amorphous HfO2 with 6.7 OH per nm², MoOF4 adsorbed, 1.19 nm² cell, gas at 10 Pa by transition-state theory on optB88-vdW//r2SCAN+rVV10 (remark: not checked against measurements; includes a rearrangement of the surface; one patch of a glass that a learned potential made; the adsorbed molecule has a nearly broken bond) → log10 θeq of the intact molecule at 250 °C, neglecting reactions 0.0
Ru (0001), bare, (1-ethyl-1,4-cyclohexadiene)(ethylbenzene)ruthenium adsorbed on a full inhibitor layer of butanal (bound by butanal → C4H7O* + ½ H2; 3.8 per nm²), less one molecule per cell,, 1.57 nm² cell, gas at 10 Pa by transition-state theory on rev-vdW-DF2//r2SCAN+rVV10 (remark: not checked against measurements; with estimated vibrations) → log10 θeq of the intact molecule at 250 °C, neglecting reactions -8.6